DFT results

| Formula | Symmetry | Theory | Formation enthalpy [eV per atom] | experiment |
|---|---|---|---|---|
| La2Rh4Ga3 | Cmce | r2SCAN meta-GGA | -0.87 | - |
| MgIr4Ga3 | P4/mmm | r2SCAN meta-GGA | -0.53 | - |
| Sn (elemental tin) | Pm-3m | r2SCAN meta-GGA | 0.14 | Sn (grey tin, Fd-3m): formation enthalpy -2.09 kJ/mol (298 K, relative to white tin) |
| Mg2Co2In | Immm | r2SCAN meta-GGA | 0.13 | - |
| K3U2NpO9 | P-3m1 | r2SCAN meta-GGA | -3.13 | - |
| C12H11IO | P-1 | r2SCAN+rVV10 | -0.04 | - |
| LiSi2O2(AsO4) | C2/c | r2SCAN meta-GGA | -2.46 | - |
| YMnNiSi2 | I-4m2 | r2SCAN meta-GGA | -0.74 | - |
| VO(PO4) (oxovanadium(V) phosphate) | P2_1/c | r2SCAN meta-GGA | -2.43 | VO(PO4) (phase not stated): formation enthalpy -1658.5 kJ/mol (298 K) |
| CaMg5Rh2 | Immm | r2SCAN meta-GGA | -0.31 | - |
| Mn2Pt9Sn | P4/mmm | r2SCAN meta-GGA | -0.46 | - |
| Ca2Pd3Ga9 | C2/c | r2SCAN meta-GGA | -0.58 | - |
| Cs2Ag2NpTe4 | C2/m | r2SCAN+rVV10 | -0.97 | - |
| RbLa3F10 | Fm-3m | r2SCAN meta-GGA | -4.26 | - |
| SrTiSi2O7 | Cmcm | r2SCAN meta-GGA | -3.22 | - |
| EuZn2Sn2 | P4/nmm | r2SCAN meta-GGA | -0.40 | - |
| PtAg4 | C2/m | r2SCAN meta-GGA | -0.02 | - |
| Pt5Bi8I3 | C2/m | r2SCAN+rVV10 | -0.30 | - |
| BaCuSb | I4_1md | r2SCAN+rVV10 | -0.80 | - |
| BaCuCmTe3 | Cmcm | r2SCAN+rVV10 | -1.42 | - |
| Rb2H7P3O9 | P-1 | r2SCAN meta-GGA | -1.63 | - |
| Li4TmY3Se8 | R-3m | r2SCAN meta-GGA | -1.96 | - |
| SrLaAuZn | P4mm | r2SCAN meta-GGA | -0.54 | - |
| Cs2Pd2Au | R-3m | r2SCAN+rVV10 | -0.14 | - |